Computed values

Zr5Ru19P12 (P-62m)
functional: DFT (r2SCAN)
magnetic moment: 0.00 μB per atom

zirconium germanate (ZrGeO4) (F-43m)
functional: DFT (r2SCAN)
magnetic moment: 0.00 μB per atom

BaNi2Sb2 (C2/m)
functional: r2SCAN+rVV10
magnetic moment: 0.00 μB per atom

Bi17Sc6GaO36 (P1)
functional: r2SCANh
magnetic moment: 0.00 μB per atom

Ca2CdS3 (Fdd2)
functional: DFT (r2SCAN)
magnetic moment: 0.00 μB per atom

D019 MgCd3
functional: DFT (r2SCAN)
magnetic moment: 0.00 μB per atom

La7Bi3N2 (I4/mmm)
functional: r2SCAN+rVV10
magnetic moment: 0.00 μB per atom

Bi8Te3 (R-3m)
functional: r2SCAN+D4
magnetic moment: 0.00 μB per atom

silver aluminum telluride (AgAlTe2) (I-42d)
functional: r2SCANh
magnetic moment: 0.00 μB per atom

La6Ir3Ag (P21/m)
functional: r2SCAN+rVV10
magnetic moment: 0.00 μB per atom

Y2Rh3Ge (R-3m)
functional: DFT (r2SCAN)
magnetic moment: 0.00 μB per atom

ZrRh (Cmcm)
functional: DFT (r2SCAN)
magnetic moment: 0.00 μB per atom

Th5AsSe4 (Immm)
functional: r2SCAN+rVV10
magnetic moment: 0.00 μB per atom

dinickel silicide (Ni2Si) (I4/mmm)
functional: DFT (r2SCAN)
magnetic moment: 0.00 μB per atom

NaYZnWO6 (P21)
functional: DFT (r2SCAN)
magnetic moment: 0.00 μB per atom

YFeSi (P4/nmm)
functional: vdW-DF-cx
magnetic moment: 0.00 μB per atom